Simulation summary

Calculations on ScNi2In [Pmma] with DFT (r2SCAN) yield an optical reflectivity R at 450 nm of 53 %, an optical reflectivity R at 550 nm of 56 %, an optical reflectivity R at 633 nm of 57 % and an optical reflectivity R at 650 nm of 59 %.
Calculations on Ni2ZrB2 [I4/mmm, no. 139] with DFT (r2SCAN) yield an optical reflectivity R at 450 nm of 46 %, an optical reflectivity R at 550 nm of 54 %, an optical reflectivity R at 633 nm of 60 % and an optical reflectivity R at 650 nm of 61 %.
With DFT (r2SCAN), we obtain for Hf3GaN2 [P6_3/mmc, no. 194] an optical reflectivity R at 450 nm of 56 %, an optical reflectivity R at 550 nm of 63 %, an optical reflectivity R at 633 nm of 60 % and an optical reflectivity R at 650 nm of 61 %.
With r2SCAN+rVV10, we obtain for Y4BTe3 [Cmmm] an optical reflectivity R at 450 nm of 28 %, an optical reflectivity R at 550 nm of 25 %, an optical reflectivity R at 633 nm of 28 % and an optical reflectivity R at 650 nm of 29 %.
Calculations on Rh9WNb2 [P4/mmm, no. 123] with DFT (r2SCAN) yield an optical reflectivity R at 450 nm of 69 %, an optical reflectivity R at 550 nm of 66 %, an optical reflectivity R at 633 nm of 63 % and an optical reflectivity R at 650 nm of 64 %.
Calculations on AuRh2Ta [Pmmn, no. 59] with DFT (r2SCAN) yield an optical reflectivity R at 450 nm of 53 %, an optical reflectivity R at 550 nm of 57 %, an optical reflectivity R at 633 nm of 55 % and an optical reflectivity R at 650 nm of 55 %.
Calculations on In4AgIr [I4/mcm, no. 140] with DFT (r2SCAN) yield an optical reflectivity R at 450 nm of 49 %, an optical reflectivity R at 550 nm of 51 %, an optical reflectivity R at 633 nm of 56 % and an optical reflectivity R at 650 nm of 58 %.
Calculations on LaPtCu4 [P-6m2] with DFT (r2SCAN) yield an optical reflectivity R at 450 nm of 51 %, an optical reflectivity R at 550 nm of 51 %, an optical reflectivity R at 633 nm of 57 % and an optical reflectivity R at 650 nm of 58 %.
Calculations on GaScBa [P4/nmm, no. 129] with DFT (r2SCAN) yield an optical reflectivity R at 450 nm of 46 %, an optical reflectivity R at 550 nm of 48 %, an optical reflectivity R at 633 nm of 51 % and an optical reflectivity R at 650 nm of 52 %.
Calculations on PtCoP [P4/nmm, no. 129] with DFT (r2SCAN) yield an optical reflectivity R at 450 nm of 38 %, an optical reflectivity R at 550 nm of 43 %, an optical reflectivity R at 633 nm of 46 % and an optical reflectivity R at 650 nm of 47 %.
With DFT (r2SCAN), we obtain for In8PtY2 [P4/mmm, no. 123] an optical reflectivity R at 450 nm of 65 %, an optical reflectivity R at 550 nm of 64 %, an optical reflectivity R at 633 nm of 65 % and an optical reflectivity R at 650 nm of 64 %.
Calculations on Sn3Pd4Ca2As [P-4m2, no. 115] with DFT (r2SCAN) yield an optical reflectivity R at 450 nm of 36 %, an optical reflectivity R at 550 nm of 61 %, an optical reflectivity R at 633 nm of 69 % and an optical reflectivity R at 650 nm of 70 %.
Calculations on RuNi2LaB [P4/mmm, no. 123] with DFT (r2SCAN) yield an optical reflectivity R at 450 nm of 54 %, an optical reflectivity R at 550 nm of 54 %, an optical reflectivity R at 633 nm of 53 % and an optical reflectivity R at 650 nm of 52 %.
With DFT (r2SCAN), we obtain for IrRuZrY [P4mm, no. 99] an optical reflectivity R at 450 nm of 41 %, an optical reflectivity R at 550 nm of 45 %, an optical reflectivity R at 633 nm of 54 % and an optical reflectivity R at 650 nm of 55 %.
With DFT (r2SCAN), we obtain for IrYAsO [P4/nmm, no. 129] an optical reflectivity R at 450 nm of 39 %, an optical reflectivity R at 550 nm of 35 %, an optical reflectivity R at 633 nm of 32 % and an optical reflectivity R at 650 nm of 32 %.
Calculations on Zn4ScCa [Pmmm, no. 47] with DFT (r2SCAN) yield an optical reflectivity R at 450 nm of 41 %, an optical reflectivity R at 550 nm of 58 %, an optical reflectivity R at 633 nm of 64 % and an optical reflectivity R at 650 nm of 64 %.
With DFT (r2SCAN), we obtain for Mg2SbS [R-3m, no. 166] an optical reflectivity R at 450 nm of 33 %, an optical reflectivity R at 550 nm of 47 %, an optical reflectivity R at 633 nm of 52 % and an optical reflectivity R at 650 nm of 53 %.
Calculations on SnCu3 [P6_3/mmc, no. 194] with DFT (r2SCAN) yield an optical reflectivity R at 450 nm of 63 %, an optical reflectivity R at 550 nm of 64 %, an optical reflectivity R at 633 nm of 60 % and an optical reflectivity R at 650 nm of 58 %.
With r2SCAN+rVV10, we obtain for La2CaAs2 [P4/mbm, no. 127] an optical reflectivity R at 450 nm of 36 %, an optical reflectivity R at 550 nm of 33 %, an optical reflectivity R at 633 nm of 34 % and an optical reflectivity R at 650 nm of 35 %.
With DFT (r2SCAN), we obtain for IrCo3Ti4 [R-3m, no. 166] an optical reflectivity R at 450 nm of 54 %, an optical reflectivity R at 550 nm of 50 %, an optical reflectivity R at 633 nm of 47 % and an optical reflectivity R at 650 nm of 48 %.
With DFT (r2SCAN), we obtain for YTiGe [I4/mmm] an optical reflectivity R at 450 nm of 42 %, an optical reflectivity R at 550 nm of 48 %, an optical reflectivity R at 633 nm of 48 % and an optical reflectivity R at 650 nm of 48 %.
With DFT (r2SCAN), we obtain for Rh2YGe2 [I4/mmm, no. 139] an optical reflectivity R at 450 nm of 44 %, an optical reflectivity R at 550 nm of 49 %, an optical reflectivity R at 633 nm of 53 % and an optical reflectivity R at 650 nm of 54 %.
Calculations on NiCo7 [Fm-3m, no. 225] with DFT (r2SCAN) yield an optical reflectivity R at 450 nm of 57 %, an optical reflectivity R at 550 nm of 62 %, an optical reflectivity R at 633 nm of 64 % and an optical reflectivity R at 650 nm of 64 %.
Calculations on Mn4GeSiC2 [P-6m2, no. 187] with DFT (r2SCAN) yield an optical reflectivity R at 450 nm of 49 %, an optical reflectivity R at 550 nm of 52 %, an optical reflectivity R at 633 nm of 58 % and an optical reflectivity R at 650 nm of 58 %.
With DFT (r2SCAN), we obtain for PdNbS2 [P6_3/mmc, no. 194] an optical reflectivity R at 450 nm of 31 %, an optical reflectivity R at 550 nm of 33 %, an optical reflectivity R at 633 nm of 37 % and an optical reflectivity R at 650 nm of 38 %.
Calculations on ZnPd3Zr2 [P4mm, no. 99] with DFT (r2SCAN) yield an optical reflectivity R at 450 nm of 42 %, an optical reflectivity R at 550 nm of 48 %, an optical reflectivity R at 633 nm of 46 % and an optical reflectivity R at 650 nm of 46 %.
Calculations on Ni4CaGeP2 [P4/mmm, no. 123] with DFT (r2SCAN) yield an optical reflectivity R at 450 nm of 39 %, an optical reflectivity R at 550 nm of 48 %, an optical reflectivity R at 633 nm of 48 % and an optical reflectivity R at 650 nm of 48 %.
Calculations on AlIr2NbLa [I-4m2, no. 119] with DFT (r2SCAN) yield an optical reflectivity R at 450 nm of 46 %, an optical reflectivity R at 550 nm of 46 %, an optical reflectivity R at 633 nm of 49 % and an optical reflectivity R at 650 nm of 50 %.
Calculations on Ga2Sr3Si3 [Cmcm, no. 63] with DFT (r2SCAN) yield an optical reflectivity R at 450 nm of 43 %, an optical reflectivity R at 550 nm of 43 %, an optical reflectivity R at 633 nm of 41 % and an optical reflectivity R at 650 nm of 41 %.
With DFT (r2SCAN), we obtain for AlRu3Sc2 [Cmmm, no. 65] an optical reflectivity R at 450 nm of 40 %, an optical reflectivity R at 550 nm of 34 %, an optical reflectivity R at 633 nm of 45 % and an optical reflectivity R at 650 nm of 48 %.
With DFT (r2SCAN), we obtain for AlTiRu2 [P4/mmm, no. 123] an optical reflectivity R at 450 nm of 54 %, an optical reflectivity R at 550 nm of 51 %, an optical reflectivity R at 633 nm of 47 % and an optical reflectivity R at 650 nm of 47 %.
With DFT (r2SCAN), we obtain for YPt4Ga2Al [R-3m] an optical reflectivity R at 450 nm of 52 %, an optical reflectivity R at 550 nm of 65 %, an optical reflectivity R at 633 nm of 67 % and an optical reflectivity R at 650 nm of 67 %.